First-principles data

* amorphous InGaZnO4 (cooled at 270 K/ps), Zn atom (bonded to 4 O; 3.75 Å from the defect) at interstitial H (charge +1; as a hydroxyl; nearest metals Zn at 2.5 Å, Zn at 2.5 Å, In at 2.7 Å, Ga at 3.0 Å and Ga at 3.0 Å): r2SCAN (remark: not checked against measurements; a learned potential made the glass; without the cell's charged background, about 0.2 eV higher per unit of positive charge; with the core hole its sign may differ) initial-state ΔBE(Zn 1s) vs. the Zn mean in the defect-free film -0.59 eV, Zn 1s binding energy shift in the initial-state approximation, relative to the same atom without the defect 0.17 eV